Formula & Space group & System & Theory & Remark & Result \\
\hline
the aqueous cleavage of the Si-Cl bond of Si(SiH3)3-Cl (a cluster model of silicon after a halogen's etch) by water & - & 1 further explicit water, in pure water, direct path with no adduct & LC-ωPBE-D3(BJ)/SMD//B3LYP-D4 & this method missed its lab check; no saddle was found, so a constrained structure stands in for it & Gibbs free energy of the transition state (Si–O formation, Si–Cl cleavage and H transfer) relative to the separated reactants at 25 °C 89.8 kJ/mol \\
NiSi & Pnma & C_{i} migration & r2SCAN+rVV10 on rescaled r2SCAN geometries & not checked against measurements; one hop wasn't confirmed by a DFT saddle, so a barrier may be higher; reaching this path from the most stable site may cost more & 3D migration energy barrier Em without zero-point correction 1.13 eV; energy barrier to diffusion in 3D with zero-point vibrational energy from r2SCAN 1.08 eV \\
dissociation of adsorbed CH2CCH into adsorbed CH2C and CH on the Al-terminated Ni2Al3(10-11) surface & - & - & rev-vdW-DF2 & not checked against measurements & reaction energy for separately adsorbed reactants and products -0.76 eV \\
Br–Si(100)(2×1) with one Si–Br bond per dimer atom & - & C atom (in C2H6Ga; bonded to 3 H and Ga; one of 2 alike) of reacted GaMe3 (split into C2H6BrGa (with Br from the slab, with no bond to the surface) and CH3 (on Si)), coverage 0.85 per nm² & PBEsol ΔSCF on r2SCAN+rVV10 geometries & its lab check passed, but had no case like this; other products may be lower & BE(C 1s) relative to E_vac of the surface prior to adsorption (single-line experimental calibration) 289.10 eV \\
an O vacancy with added 2 H near the interface of orthorhombic Hf0.5Zr0.5O2(100) on amorphous SiO2 & - & 0.3 Å into the orthorhombic Hf0.5Zr0.5O2 from interface 1 & HISS & one site in one model; its depth differs with its charge; not checked against measurements & −ΔE for the capture of 2 free H atoms, with q = +2 before and after capture 5.02 eV \\
WC & P-6m2 & Rh_{C} center & PBEsol on r2SCAN geometries & not checked against measurements & solution energy of Rh relative to bulk Rh and diamond 7.57 eV \\
wurtzite AlN & P63mc & Sc on Al's site next to a vacancy of Al, charge -1, spin 1, about Cs symmetry, nucleus: N with 4 Al at 1.89 to 1.90 Å, 2.91 Å from the atom with the most spin, mean of 2 alike & PBEsol on HSE06 geometries & - & ¹⁴N Fermi contact hyperfine constant 1.31 MHz; dipolar hyperfine coupling T of ¹⁴N (A∥ = A_iso + 2T) 1.05 MHz; ¹⁴N NQCC -0.06 MHz; Voronoi spin population of the atom 0.038 electrons \\
ZrSi2 & Cmcm & neutral V_{Zr} center, rich limits set by the pure elements or spontaneous vacancies, ignoring other compounds & RPBE on r2SCAN geometries & not checked against measurements & energy of formation at Zr-rich chemical potentials 3.05 eV; energy of formation at Si-rich chemical potentials 1.39 eV \\